Simulation summary

formula	symmetry	theory	remark	electron effective mass m* [m_0]
Li2SiSe3	Cc, monoclinic	AK13	doubtful	2.33
CdZn3S2Se2	Cmm2, orthorhombic	HLE17	-	0.19
K2NaFeBr6	Fm-3m, cubic	GGA-PBEsol	not the ground state; doubtful	2.02
1T-PtS2	P-3m1, trigonal	rev-vdW-DF2	doubtful: the gap is so narrow that the bands may be inverted	0.26